- MgZnO2 (Cm), under biaxial strain of -1.6% in the (001) plane: PBEsol+D3 (remark: doubtful) hole eff. mass (directional harmonic avg.) 0.902 m₀
- C6Al2Cl10N2S4 (P-1): BEEF-vdW hole eff. mass (directional harmonic avg.) 2.932 m₀
- Na2MnSiSe4 (P-4): PBEsol (remark: doubtful) hole eff. mass (directional harmonic avg.) 4.598 m₀
- MgHfPb2O6 (F-43m): r2SCAN+rVV10 (remark: doubtful) hole eff. mass (directional harmonic avg.) 1.639 m₀
- C26H18Se2 (P-1), at 0.5 GPa: rVV10 (remark: doubtful: the cell isn't fully relaxed) hole eff. mass (directional harmonic avg.) 3.414 m₀
- fergusonite lutetium tantalate (C2/c), under biaxial strain of -1% in the (001) plane: r2SCAN hole eff. mass (directional harmonic avg.) 1.811 m₀, elastic strain energy 2.443 meV atom⁻¹, mean in-plane stress (negative in compression) -2.814 GPa
- Cs2SnF6 (Fm-3m): LDA hole eff. mass (directional harmonic avg.) 3.098 m₀, polycrystalline shear modulus in the Voigt-Reuss-Hill approximation 9.00 GPa, VRH-averaged elastic modulus E 24.63 GPa, elastic stiffness coefficient c11 42.77 GPa, elastic stiffness coefficient c12 25.34 GPa
- InAl5As3Bi3 (P3m1): HSE06 (remark: doubtful: the gap is so narrow that the bands may be inverted) hole eff. mass (directional harmonic avg.) 0.091 m₀
- TlGaF6 (R-3): PBEsol (remark: doubtful) hole eff. mass (directional harmonic avg.) 2.840 m₀
- chalcopyrite magnesium germanium arsenide, under biaxial strain of -1.2% in the (100) plane: GLLB-SC hole eff. mass (directional harmonic avg.) 0.218 m₀
- Sn2ZnO2Cl2 (C2/m): LDA hole eff. mass (directional harmonic avg.) 0.871 m₀
- Mg6Te5Se (C2/m), uniaxial [010] strain of -3.6%: LAK hole eff. mass (directional harmonic avg.) 0.373 m₀, elastic strain energy 9.557 meV atom⁻¹, uniaxial stress σ (positive in tension) -3.374 GPa
- Ti2SiGeO8 (I-4m2): r2SCAN hole eff. mass (directional harmonic avg.) 1.954 m₀, median of the energy distribution of optical transitions 6.234 eV
- CsAlS2 (C2/c): SCAN hole eff. mass (directional harmonic avg.) 1.901 m₀
- C4I2F6Te (C2/c): SG4 (remark: doubtful) hole eff. mass (directional harmonic avg.) 6.541 m₀
- Rb2NaFeBr6 (Fm-3m): HSE06 (remark: not the ground state; doubtful) hole eff. mass (directional harmonic avg.) 1.262 m₀
- BaSrScBiO6 (R3): r2SCAN (remark: doubtful) hole eff. mass (directional harmonic avg.) 2.684 m₀
- RbAgSiBr6 (P312): LDA (remark: doubtful) hole eff. mass (directional harmonic avg.) 2.511 m₀
- tellurium dioxide (Ima2): HSE06+D3 (remark: doubtful) hole eff. mass (directional harmonic avg.) 1.897 m₀
- AlGa3Sn4O14 (P1): PBEsol hole eff. mass (directional harmonic avg.) 1.393 m₀
- CH3GeNO (Pnma), at 6 gigapascals: rVV10 (remark: doubtful) hole eff. mass (directional harmonic avg.) 1.983 m₀
- CH3F (P21/c): LDA (remark: doubtful) hole eff. mass (directional harmonic avg.) 2.759 m₀
- nitrogen (P-1), at 3 gigapascals: rev-vdW-DF2 (remark: doubtful) hole eff. mass (directional harmonic avg.) 4.357 m₀
- C14H24Ge2 (C2/m): rVV10 (remark: doubtful) hole eff. mass (directional harmonic avg.) 2.487 m₀